[WC] Ag₇Tl (No. 225): calculated band-gap energy = 0.0 eV
[r²SCAN] W₂CrRuN₄ (No. 156): V/N = 10 Å3/atom
[PBEsol+DMFT] Mn₅Pt (No. 65), +1.12% shear, axes [001] and [100]: largest local d moment surviving at long times in the paramagnet = 1.998 μ_B, largest instantaneous d-shell magnetic moment = 2.741 μ_B, quasi-particle mass in units of the bare band mass = 3.192
[MACE-MPA-0 (machine-learned potential)] Y₃MnAl₃Pb₂ (No. 189) (remark: without LO-TO splitting): top zone-centre optical mode = 285 cm^-1
[LDA] VRhCoIr (No. 47): calculated band-gap energy = 0.0 eV
[LDA] Co₄Ni₃ (No. 139): calculated band-gap energy = 0.0 eV
[TASK] SnPtSe4 (C2/m): absorption edge at α = 10 μm⁻¹ = 1.708 eV, spectral reflectance at 589 nm = 40.98 %, 589 nm refractive index = 4.029, extinction coefficient at 589 nm = 1.421, 193 nm refractive index = 2.289, extinction coefficient at 193 nm = 1.672
[MACE-MPA-0 (machine-learned potential)] SrHOBr (No. 186): K0 = 35 GPa